Computed values

With PBEsol, we obtain for C substituting for B in Fe2AlB2 (Cmmm) (25% C) (remark: doubtful: the average over energy may be far from the value at the Fermi level itself, and can even change the other way) a density of electronic states g(E) within roughly 0.4 eV on either side of the Fermi level of 0.468 states/eV per atom.
With LDA, we obtain for a neutral O vacancy ($\mathrm{V_{O}}$) (next to 1 Nb and 1 Ti) in tetragonal Sr$_2$TiNbO$_6$ (#123) (30-atom cell) a density of electronic states g(E) within roughly 0.4 eV on either side of the Fermi level of 0.299 states/eV per atom.
Calculations on a neutral Ti vacancy ($\mathrm{V_{Ti}}$) in tetragonal TiRuO$_4$ (#113) (24-atom cell) with AM05 yield a density of electronic states g(E) within roughly 0.4 eV on either side of the Fermi level of 0.591 states/eV per atom.
Calculations on a neutral Mo-on-Ti antisite in TiMoS2Se2 (P3m1) (24-atom cell) with GFN1-xTB (tight binding) (remark: doubtful: it relaxed to a cell whose proportions differ from the given one's by over 8%) yield a density of electronic states g(E) within roughly 0.4 eV on either side of the Fermi level of 0.542 states/eV per atom.
Calculations on P substituting for N in delta′-NbN (P63/mmc) (25% P) with LDA yield a density of electronic states g(E) within roughly 0.4 eV on either side of the Fermi level of 0.396 states/eV per atom.
Calculations on hexagonal CaPd$_5$ (#191) with AM05 yield a density of electronic states g(E) within roughly 0.4 eV on either side of the Fermi level of 0.817 states/eV per atom.
With SCAN, we obtain for a Ga dopant on a Ni site ($\mathrm{Ga_{Ni}}$) (6-fold site) in cubic trinickel tetrasulfide (#227) (16.7% Ga) a density of electronic states g(E) within roughly 0.4 eV on either side of the Fermi level of 0.526 states/eV per atom.
With r2SCAN+D3(BJ), we obtain for vulcanite CuTe (Pmmn) a density of electronic states g(E) within roughly 0.4 eV on either side of the Fermi level of 0.348 states/eV per atom.
With LDA, we obtain for a Te dopant on a Se site ($\mathrm{Te_{Se}}$) (next to 2 Sn and 1 Zr) in monoclinic ZrSnSe$_4$ (#10) (1 in 16) a density of electronic states g(E) within roughly 0.4 eV on either side of the Fermi level of 0.292 states/eV per atom.
With PBEsol, we obtain for neutral H in an interstitial position ($\mathrm{H_{i}}$) in rhombohedral TiRu$_3$O$_8$ (#148) (24-atom cell) a density of electronic states g(E) within roughly 0.4 eV on either side of the Fermi level of 0.612 states/eV per atom.
Calculations on a neutral H interstitial in Hf5CN4 (I4/m) (30-atom cell) with LAK yield a density of electronic states g(E) within roughly 0.4 eV on either side of the Fermi level of 0.257 states/eV per atom.
With PW91, we obtain for rhombohedral AlNbN$_2$ (#166) a density of electronic states g(E) within roughly 0.4 eV on either side of the Fermi level of 0.230 states/eV per atom.